Simulation summary

AgBi$_{3}$S$_{5}$ [C2/m], under biaxial strain of -1.5% in the (100) plane / DFT (r2SCAN) / hole effective mass (harmonic mean over directions): 0.661 mₑ / strain energy E$_{s}$: 2.460 meV atom⁻¹ / avg. in-plane stress (+ = tension): -1.035 GPa
Ta$_{5}$CuAl$_{4}$ [P4/mmm] / SevenNet-l3i5 (machine-learned potential) / elastic tensor component C$_{44}$: 50.01 GPa / Poisson's ratio ν$_{H}$ in the Hill approximation: 0.402 / v$_{L}$ (polycrystal): 4.432 km/s / polycrystalline transverse sound velocity: 1.795 km/s / elastic-constant Debye temperature T$_{D}$: 238.0 K
B$_{5}$NAs$_{4}$ [R3m] / r2SCAN-L / volume: 12.3 Å³/atom
AgAu$_{2}$In [Cmc2$_{1}$] / SevenNet-0 (machine-learned potential) (remark: doubtful: it relaxed to a cell whose proportions differ from the given one's by over 8%) / formation energy from the elements: -0.10 eV/atom
MgLa$_{2}$SiO$_{6}$ [R$\bar{3}$], (0001) biaxial strain, ε$_{∥}$ = -3.6%, ε$_{⊥}$ = 0 / SCAN / conduction-band effective mass: 0.58 mₑ
K$_{2}$SF$_{2}$Cl$_{4}$ [I4/mmm] / hybrid DFT (HSE06) / computed bandgap energy: 2.82 eV
Sc2InO [R-3m], at 1.5 GPa / DFT (r2SCAN) / volume change: -1.360 %
ZrAgAl [P$\bar{6}$2m] / N12 / density of electronic states g(E) within roughly 0.2 eV on either side of the Fermi level: 0.413 states/eV per atom
LaLuGeN2O2 [P3m1] / DFT-PBEsol / a-axis length: 3.800 Å / c: 9.071 Å / ρ$_{calc}$: 6.537 g/cm^3 / average nearest-neighbor distance: 2.004 Å
BaPtN [P4$_{2}$/mmc], [100], [001] shear strain component = +2.25% / DFT (r2SCAN) / density of electronic states g(E) within roughly 0.2 eV on either side of the Fermi level: 0.283 states/eV per atom / strain energy E$_{s}$: 1.103 meV atom⁻¹ / shearing stress: 0.746 GPa
PbTaNO$_{2}$ [Imma] / SevenNet-0 (machine-learned potential) / lowest ω$_{opt}$(Γ) (< 0 if imaginary): -131.0 cm-1
Y$_{4}$CuAg$_{2}$In [R$\bar{3}$m] / PET-MAD-S 1.6 (machine-learned potential) (remark: without LO-TO splitting) / highest Γ-point phonon frequency: 156 cm-1